Calculated properties

Calculations on a surface W atom (bonded to 2 O, H and 10 W; 1.2 Å below the adsorbate-free surface's top heavy atom) beside the adsorbed product of the step H2O → OH* + H* (H2O dissociates at a bond to H) on W(110), with half a layer of O in threefold hollows (2×1) (coverage 0.88 per nm²) with r2SCAN on r2SCAN+rVV10 geometries (remark: the product may have lower forms) yield a Bader charge of W (ground state) of 0.75 e and a Bader charge of W (with the core hole, counting its charge) of 0.20 e.